DFT results

- orthorhombic Sb2S3(100) with a cubic La2Hf2O7(110) overlayer: r2SCAN+rVV10 work of separation per unit area 0.61 J/m2, shortest nearest-neighbour distance across the interface 2.11 Å, interfacial dipole energy -0.80 eV
- Pmmn CrSBr(001) on P63/m Si3N4(10-10): r2SCAN+rVV10 work of separation per unit area 0.42 J/m2, shortest nearest-neighbour distance across the interface 2.39 Å, interfacial dipole energy -0.26 eV
- P4/nmm ZrSiSe(001) on Aea2 Si2CN4(100): r2SCAN+rVV10 (remark: this method failed a lab check: work of separation) work of separation per unit area 0.25 J/m2
- hexagonal AgCoO2(0001) with a monoclinic AlGa3N4(010) [wurtzite (11-20)] overlayer: r2SCAN+rVV10 work of separation per unit area 2.11 J/m2, shortest nearest-neighbour distance across the interface 2.10 Å, interfacial dipole energy 0.26 eV
- Ir(111)/LiNbO3(11−20) stack: r2SCAN+rVV10 (remark: this method failed a lab check: a work of adhesion's change between two substrates) interface separation energy 1.34 J/m2, W_adh (upper limit 2 × metal surface energy) 1.34 J/m2, contact angle 123 deg
- RuAl(110) on SrHfO3(001) (orthorhombic perovskite structure): r2SCAN+rVV10 (remark: this method failed a lab check: a work of adhesion's change between two substrates) interface separation energy 1.47 J/m2, W_adh (upper limit 2 × metal surface energy) 1.47 J/m2, contact angle 117 deg
- P63/mmc AuSn(10-10) on P21/c La2SiO5(010): r2SCAN+rVV10 (remark: this method failed a lab check: work of separation) work of separation per unit area 0.67 J/m2
- Cu3Au(111) on LaAlO3(10−14) (rhombohedral perovskite structure): r2SCAN+rVV10 (remark: this method failed a lab check: a work of adhesion's change between two substrates) interface separation energy 1.12 J/m2, W_adh (upper limit 2 × metal surface energy) 1.12 J/m2, contact angle 108 deg